- BaIr2Sn2 [Fddd], (010) surface, 11.5 Å film: PET-OMAD-S (machine-learned potential) surface energy per unit area 1.08 J m-2
- ZrTiTe3 (zirconium titanium telluride) [P21/m, #11], (010) surface, 3.8-Å-thick slab: PET-MAD-S 1.6 (machine-learned potential) surface energy per unit area 0.45 J m-2
- Mg3Sc4Hf [P4/mmm], (110) surface, 4.5 Å film: hybrid DFT (HSE06) (remark: doubtful: it includes the strain energy of another functional's geometry) surface energy per unit area 1.12 J m-2
- MgPd8 intermetallic [I4/mmm, #139], (100) surface, 16.5-Å-thick slab: vdW-DF3-opt1 (remark: doubtful: it includes the strain energy of another functional's geometry) surface energy per unit area 2.07 J m-2
- potassium cuprate(III) [Cmcm, #63], (100) surface, 6.7-Å-thick slab: DFT-PBEsol surface energy per unit area 0.27 J m-2
- ScInAl2N4 [C2/m], (010) surface, 7.6 Å film: DFT-PBEsol surface energy per unit area 2.48 J m-2
- PtPd8Sn2 intermetallic [Immm, #71], (001) surface, 17.8-Å-thick slab: r²SCAN+SOC (remark: doubtful: it includes the strain energy of another functional's geometry) surface energy per unit area 1.45 J m-2
- TiWSi4 [C2/m], (100) surface, 13.6 Å film: LDA (VWN) (remark: doubtful: it includes the strain energy of another functional's geometry) surface energy per unit area 1.45 J m-2
- NbWB (niobium tungsten boride) [Cmcm, #63], (001) surface, 6.3-Å-thick slab: PET-OMAD-S (machine-learned potential) surface energy per unit area 3.75 J m-2
- ordered YAs0.2Sb0.8(110) surface [I4/mmm, #139], 12.1-Å-thick slab: DFT (r2SCAN) surface energy per unit area 0.59 J m-2
- La6PS5(010) surface [C2/m, #12], 6.2-Å-thick slab: DFT-PBEsol surface energy per unit area 1.05 J m-2
- Sr3SeTe2(001) surface [Immm, #71], 13.8-Å-thick slab: SevenNet-0 (machine-learned potential) surface energy per unit area 0.46 J m-2
- Ba4Sr3Ca2 intermetallic [C2/m, #12], (010) surface, 6.7-Å-thick slab: optB88-vdW (remark: doubtful: it includes the strain energy of another functional's geometry) surface energy per unit area 0.39 J m-2
- Zr2Mo2C3 (zirconium molybdenum carbide) [R3m, #160], (11-20) surface, 7.9-Å-thick slab: DFT-PBEsol surface energy per unit area 2.75 J m-2
- Sr3ZnIn intermetallic [Cmcm, #63], (001) surface, 8.5-Å-thick slab: DFT (r2SCAN) surface energy per unit area 0.54 J m-2
- PbSn4S5 [I4], (100) surface, 13.7 Å film: HISS (remark: doubtful: it includes the strain energy of another functional's geometry) surface energy per unit area 0.00 J m-2
- Sr6PtBi2 intermetallic [P-62m, #189], (10-10) surface, 7.6-Å-thick slab: DFT-PBEsol surface energy per unit area 0.50 J m-2
- Gd2Tl [P63/mmc], (11-20) surface, 5.4 Å film: HISS (remark: doubtful: it includes the strain energy of another functional's geometry) surface energy per unit area 0.79 J m-2
- Fe2Ni3Cu intermetallic [P4/mmm, #123], (110) surface, 10.5-Å-thick slab: r²SCAN+rVV10 (remark: doubtful: it includes the strain energy of another functional's geometry) surface energy per unit area 2.70 J m-2
- Ti2ZnN MAX phase(10-10) surface, 12.9-Å-thick slab: hybrid DFT (HSE06) (remark: doubtful: it includes the strain energy of another functional's geometry) surface energy per unit area 2.46 J m-2
- Sc2Ir3Ga intermetallic [P-3m1, #164], (10-10) surface, 3.8-Å-thick slab: DFT-PBEsol surface energy per unit area 2.20 J m-2
- In3BiTe4 [I4/mmm], (100) surface, 6.2 Å film: PET-MAD-S 1.6 (machine-learned potential) surface energy per unit area 0.18 J m-2
- CdZn2S3 (cadmium zinc sulfide) [R3m, #160], (11-20) surface, 7.8-Å-thick slab: vdW-DF2 (remark: doubtful: it includes the strain energy of another functional's geometry) surface energy per unit area 0.40 J m-2
- NbCoGe (niobium cobalt germanide) [Pnma, #62], (001) surface, 10.6-Å-thick slab: DFT (r2SCAN) surface energy per unit area 2.89 J m-2